First-principles data

## Cu5Cr2O10 [P-1]
r²SCAN+U results
heat of formation: -1.16 eV/atom

## Y3Al4 [Cmcm]
r2SCAN results
heat of formation: -0.47 eV/atom

## CoNi2Rh [Pmm2]
r2SCAN results
heat of formation: 0.02 eV/atom

## Na2V3Br8 [R-3m]
r²SCAN+U+rVV10 results
heat of formation: -1.36 eV/atom

## CaMg4Ga2 [P4_2/mnm]
r2SCAN results
heat of formation: -0.24 eV/atom

## KLi2UCl6 [C2/c]
r²SCAN+U results
heat of formation: -2.14 eV/atom

## RbPb2YCl8 [P2/m]
r²SCAN+rVV10 results
heat of formation: -1.97 eV/atom

## V4Co5 [I4/mmm]
r2SCAN results
heat of formation: -0.02 eV/atom

## MnCu6Au5 [Immm]
r2SCAN results
heat of formation: -0.08 eV/atom

## Mg4SiTe6 [Cc]
r²SCAN+rVV10 results
heat of formation: -0.75 eV/atom

## Sc3AuGa2 [P4/mmm]
r2SCAN results
heat of formation: -0.71 eV/atom

## YbInI4 [P2/m]
r²SCAN+rVV10 results
heat of formation: -1.15 eV/atom

## Sc3ZrCo [C2/m]
r2SCAN results
heat of formation: -0.08 eV/atom

## BaEuSn [Pnma]
r2SCAN results
heat of formation: -0.78 eV/atom

## Zn2PdF8 [C2/m]
r2SCAN results
heat of formation: -2.03 eV/atom

## TaPtSi [P-62m]
r2SCAN results
heat of formation: -0.70 eV/atom

## NbV2Sb [P4_2/mmc]
r2SCAN results
heat of formation: -0.23 eV/atom

## Mg2Pd9Sn [I4mm]
r2SCAN results
heat of formation: -0.47 eV/atom

## CoV3O8 [P1]
r²SCAN+U results
heat of formation: -2.14 eV/atom

## La2CdIn5 [I4/mmm]
r2SCAN results
heat of formation: -0.55 eV/atom

## CaCuMnTe3 [P2_1/m]
r²SCAN+rVV10 results
heat of formation: -0.78 eV/atom

## ReB2-type WB2
r2SCAN results
heat of formation: -0.37 eV/atom

## Mg5Rh2 [R-3m]
r2SCAN results
heat of formation: -0.38 eV/atom

## La8Ir3PtAu4 [R-3m]
r2SCAN results
heat of formation: -0.91 eV/atom

## AgAu2Zn [P4/mmm]
r2SCAN results
heat of formation: -0.16 eV/atom

## Mn8Co [I4/mmm]
r2SCAN results
heat of formation: -0.04 eV/atom

## HfGaSn [Cmcm]
r2SCAN results
heat of formation: -0.34 eV/atom

## YRh2Bi2 [Pmmn]
r2SCAN results
heat of formation: -0.52 eV/atom

## Rh2NbGa [I4/mmm]
r2SCAN results
heat of formation: -0.69 eV/atom

## Sr6PuO8 [Fm-3m]
r²SCAN+U results
heat of formation: -3.14 eV/atom

## Mg9InGa2 [P4/mmm]
r2SCAN results
heat of formation: -0.09 eV/atom

## AgInZrTe3 [P2_1/m]
r²SCAN+rVV10 results
heat of formation: -0.61 eV/atom